With HSE06 + Boltzmann transport with a constant mean free path, we obtain for CrB-type ZrPt (r2SCAN structure, axes a < c < b) (remark: the same calculation in r2SCAN missed its lab check; the lattice has imaginary phonons at 295 K in one or more functionals) a 295 K ordinary Hall coeff. (low field, B along a, − for electrons, + for holes) of -6.23 ×10⁻¹⁰ m³/C, an ordinary Hall coefficient R0 at 295 K in a weak field parallel to b (negative for electron-like carriers) of -3.19 ×10⁻¹⁰ m³/C, an ordinary Hall resistivity per unit field ρH/B at 295 K for weak B along c (negative for electron-like conduction) of -1.76 ×10⁻¹⁰ m³/C and a low-field ordinary Hall constant at 295 K, averaged over field directions (positive if hole-like) of -3.73 ×10⁻¹⁰ m³/C.